clean (001) face of HfO$_2$ in the monoclinic phase, surface Hf atom (bonded to 4 O, and to F of the adsorbate; 0.9 Å below the adsorbate-free surface's top heavy atom) beside intact adsorbed BF3, coverage 0.95 per nm² by PBEsol ΔSCF on r²SCAN+rVV10 geometries (remark: its lab check passed, but had no case like this; the surface is metastable, as it has a lower form; partly dissociated, with a bond stretched by over 18%; at best metastable, as a reacted form is lower; a bond of the surface opens; less sure for a transition metal in a compound) => XPS chemical shift of Hf 4f7/2 from the substrate component 0.30 eV